{"formula": "hexagonal WSi2", "sg": "P6222", "case": "-1% uniaxial strain along [1-100]", "xc": "HSE06", "calculated VBM–CBM gap [eV]": 0.49, "experiment": "WSi2 (hexagonal, P6222): band gap 0.4 eV (film, resistivity vs temperature)"}